- 4H-carborundum, Cl_C–Ti_Si, 4H polytype, q = -1, S = 1, C(k)–Si(k) pair, ≈Cs point group: r²SCAN on HSE06 geometries total spin population on the C atoms 0.32 electrons, total spin population on the Cl atoms 0.08 electrons, total spin population on the Si atoms 0.41 electrons, total spin population on the Ti atoms 1.19 electrons